Calculated properties

tetragonal AlMg₂Li₅P₄ [#121]; r2SCAN; electronic permittivity by r2SCAN 6.35
Sc2B2Se [R-3m], spin-orbit: if heavy; phonons alone in r²SCAN, at 300 K; phonon-limited resistivity at 300 K in r2SCAN, with any correction for spin-orbit coupling 26.03 μΩ cm; mean free path of electrons at 300 K in r2SCAN, with any correction for spin-orbit coupling 8.7 nm
CdHfN2 [R-3m], (10-14) surface; r2SCAN; surface energy 1.09 J/m2
thiospinel Fe₂CoS₄; r2SCAN; magnetic moment 0.77 μB/atom
tetragonal Ta₂HfO₆ [#136]; r2SCAN; calculated band gap 0.25 eV
trigonal Zn₃CdMg₂Sr₃Sb₆ [#156]; Meep, on r²SCAN with the gap of HSE06; wire-grid extinction ratio at 365 nm 64.1 dB; wire-grid transmittance at 365 nm 57 %
rhombohedral ordered Hf₀.₅Ti₀.₅SnO₃ [#146]; r2SCAN; calculated Kane energy of the transition across the least direct gap 0.60 eV
rhombohedral SnMgScLi₂Sb [#160], temperature: 300, grain: 50; Boltzmann equation in r²SCAN; mean lattice thermal conductivity at 300 K by the Boltzmann equation in r2SCAN 10.81 W/(m K); lattice thermal conductivity in its worst direction at 300 K by the Boltzmann equation in r2SCAN 9.72 W/(m K); ratio of the best direction's lattice thermal conductivity to the worst's at 300 K by the Boltzmann equation in r2SCAN 1.17; mean width of the phonons, as a share of their frequency, at 300 K by the Boltzmann equation in r2SCAN 1.58 %; share of the lattice thermal conductivity that is tunnelling between modes at 300 K by the Boltzmann equation in r2SCAN 0.80 %; mean lattice thermal conductivity in r2SCAN at 300 K in grains of 50 nm 3.2 W/(m K)
monoclinic CsAsO₃ [#14]; DD-r²SCANH with spin-orbit coupling; excess of the least direct gap over the band gap by DD-r2SCANH 0.08 eV
tetragonal ordered Mg₀.₅Zn₀.₅Se [#115]; Boltzmann equation in r²SCAN+rVV10; share of the lattice thermal conductivity that is tunnelling between modes at 300 K by the Boltzmann equation in r2SCAN 0.00 %; ratio of the best direction's lattice thermal conductivity to the worst's at 300 K by the Boltzmann equation in r2SCAN 1.13; lattice thermal conductivity in its worst direction at 300 K by the Boltzmann equation in r2SCAN 13.99 W/(m K); mean width of the phonons, as a share of their frequency, at 300 K by the Boltzmann equation in r2SCAN 0.70 %; mean lattice thermal conductivity at 300 K by the Boltzmann equation in r2SCAN 15.25 W/(m K); mean lattice thermal conductivity in r2SCAN with dispersion forces at 300 K in grains of 20 nm 3.8 W/(m K)
rhombohedral KCsSb [#166]; a fit to the RPA's screening (on r²SCAN's bands); inverse range of the screening 1.03 Å⁻¹
MgNiO2 [R-3m], temperature: 300, mass of: Mg, mass: 58.7; Boltzmann equation in r²SCAN+U, with Mg's mass set to 58.7 (remark: without scattering by spins); mean lattice thermal conductivity at 300 K by the Boltzmann equation in r2SCAN+U, with one element's mass changed 25.52 W/(m K); lattice thermal conductivity in its best direction at 300 K by the Boltzmann equation in r2SCAN+U, with one element's mass changed 26.20 W/(m K); lattice thermal conductivity in its worst direction at 300 K by the Boltzmann equation in r2SCAN+U, with one element's mass changed 25.18 W/(m K); ratio of the best direction's lattice thermal conductivity to the worst's at 300 K by the Boltzmann equation in r2SCAN+U, with one element's mass changed 1.04; mean lattice thermal conductivity with one isotope of each element at 300 K by the Boltzmann equation in r2SCAN+U, with one element's mass changed 26.61 W/(m K); lattice thermal conductivity along a at 300 K by the Boltzmann equation in r2SCAN+U, with one element's mass changed 25.18 W/(m K)